[HSE06] NiAg2Cu5 (space group Pmmm), neutral Ni vacancy, 32-atom cell, from the pure elements (remark: doubtful: it includes the strain energy of another functional's geometry): E_form = 0.90 eV
[r2SCAN] cristobalite-type germania (space group P41212), cobalt substituting for germanium (Co_Ge), site fraction 1/8: ΔE_sub = 3.40 eV
[MACE-MPA-0+D3(BJ) (machine-learned potential)] La2YScO6 (space group R3), Ba substituting for La (site 2 of 2), 1 in 6: ΔE_sub = 3.10 eV
[HSE06] BaAg2SiSTe3 (space group P1), bismuth substituting for tellurium (Bi_Te) (site 3 of 3), Bi doping level: 5.56%: theoretical largest gap near E_F = 0.536 eV, net μ_spin per cell = 1 μB, maximum local spin moment = 0.311 μB
[PBEsol+DMFT] Co2CuAl4 (space group I4/mmm), (1 0 1) surface, film thickness 11.0 Å: largest paramagnetic-state d-shell local moment at long times = 1.233 μB, maximum short-time (τ = 0) d-shell moment = 1.683 μB, quasiparticle mass enhancement factor m*/m_b = 2.152
[r2SCAN] NbCo2Cu (space group Fm-3m), (1 1 0) surface, film thickness 4.1 Å: DOS within ~0.2 eV of E_F = 0.990 states/eV per atom
[HSE03] WMo8Pt3 (space group P2/m), neutral platinum antisite on the molybdenum site (Pt_Mo) (site 5 of 5), calculated in a cell of 24 atoms: DOS within ~0.4 eV of E_F = 0.649 states/eV per atom
[PBEsol] Li2B2SeS3 (space group C2): longitudinal wave speed c_L in a polycrystal = 6.311 km s⁻¹, speed of sound (shear waves, polycrystal) = 3.484 km s⁻¹, θ_D^el = 467.1 K